Calculated properties

Compound  Space group  Functional  Volume [Å³/atom]
RbCuVN$_2$  P-4m2  MACE-MPA-0 (machine-learned potential)  16.8
Zn$_2$SSe  P3m1  Stillinger-Weber (force field)  21.4